First-principles data

When the gas-phase dissociative electron attachment e⁻ + iPrOH → (CH3)2COH⁻ + H (parent molecule: isopropanol) is calculated with ωB97M-V//ωB97X-D3(BJ) (remark: not checked against measurements), the 0 K thermochemical limit for the reaction is 4.04 eV.

When the gas-phase ion-pair formation e⁻ + Ni(MeCp)H → Ni(MeCp)⁺ + H⁻ + e⁻ is calculated with r2SCAN-D4//ωB97X-D3(BJ) (remark: not checked against measurements; a ground state's spin is unsure), the 0 K thermochemical limit for the reaction is 8.89 eV.

When the gas-phase dissociative ionization e⁻ + TiCl(OEt) → TiCl + OEt⁺ (rearranged) + 2 e⁻ is calculated with r2SCAN-D4//ωB97X-D3(BJ) (remark: not checked against measurements), the 0 K thermochemical limit for the reaction is 11.10 eV.

We ran ωB97M-V//ωB97X-D3(BJ) on the gas-phase dissociative ionization e⁻ + tBu → Me2C=CH2 + H⁺ + 2 e⁻ (parent molecule: tert-butyl radical) (remark: not checked against measurements) and found that its 0 K thermochemical limit for the reaction is 14.97 eV.

We ran PBE0-D3(BJ)//ωB97X-D3(BJ) on the gas-phase dissociative electron attachment e⁻ + RuI(CO)3 → Ru(CO)3⁻ + I (remark: not checked against measurements) and found that its 0 K thermochemical limit for the reaction is 0.76 eV.

We ran r2SCAN-D4//ωB97X-D3(BJ) on dissociative electron attachment to gas-phase TaF$_3$Cl yielding F⁻ and TaF$_2$Cl (remark: not checked against measurements) and found that its 0 K thermochemical limit for the reaction is 2.68 eV.

When dissociative electron attachment to gas-phase MnCl$_2$ yielding Cl⁻ and MnCl is calculated with ωB97M-V//ωB97X-D3(BJ) (remark: not checked against measurements), the 0 K thermochemical limit for the reaction is 1.02 eV.

When the ionizing electron–Mg(CF$_3$)$_2$ collision producing Mg(CF$_3$) + CF$_3$⁺ + 2e in the gas phase is calculated with B2GP-PLYP-D3(BJ)//ωB97X-D3(BJ) (remark: not checked against measurements), the 0 K thermochemical limit for the reaction is 11.75 eV.

When the gas-phase ion-pair formation e⁻ + CH2NMe2 → NMe2⁺ + CH2⁻ + e⁻ (parent molecule: dimethylaminomethyl radical) is calculated with CCSD(T)//ωB97X-D3(BJ) (remark: not checked against measurements; a ground state's spin is unsure; the ion is taken intact, though it has a lower isomer), the 0 K thermochemical limit for the reaction is 12.39 eV.

We ran r2SCAN-D4//ωB97X-D3(BJ) on the gas-phase dissociative ionization e⁻ + AlH(iPr) → AlH⁺ + iPr + 2 e⁻ (remark: not checked against measurements) and found that its 0 K thermochemical limit for the reaction is 9.62 eV.

When the dissociative attachment process e + IrO$_2$I$_2$ → O + IrOI$_2$⁻ in the gas phase is calculated with r2SCAN-D4//ωB97X-D3(BJ) (remark: not checked against measurements), the 0 K thermochemical limit for the reaction is 1.16 eV.

We ran r2SCAN-D4//ωB97X-D3(BJ) on the gas-phase ion-pair formation e⁻ + GaEt2Cl → GaEtCl⁻ + C2H5⁺ + e⁻ (remark: not checked against measurements) and found that its 0 K thermochemical limit for the reaction is 9.22 eV.

When dissociative electron attachment to gas-phase TaF$_3$ yielding F⁻ and TaF$_2$ is calculated with ωB97M-V//ωB97X-D3(BJ) (remark: not checked against measurements; a ground state's spin is unsure), the 0 K thermochemical limit for the reaction is 3.37 eV.

When dissociative electron attachment to gas-phase Si$_2$H$_6$ yielding H⁻ and Si$_2$H$_5$ is calculated with ωB97M-V//ωB97X-D3(BJ) (remark: not checked against measurements), the 0 K thermochemical limit for the reaction is 3.03 eV.

When the gas-phase dipolar dissociation e⁻ + Os(OH) → Os⁺ + OH⁻ + e⁻ is calculated with B2GP-PLYP-D3(BJ)//ωB97X-D3(BJ) (remark: not checked against measurements; includes a large, rough spin-orbit shift), the 0 K thermochemical limit for the reaction is 10.29 eV.

When the gas-phase ion-pair formation e⁻ + allyl → CH2=C=CH2⁺ + H⁻ + e⁻ (parent molecule: allyl radical) is calculated with PBE0-D3(BJ)//ωB97X-D3(BJ) (remark: not checked against measurements), the 0 K thermochemical limit for the reaction is 11.30 eV.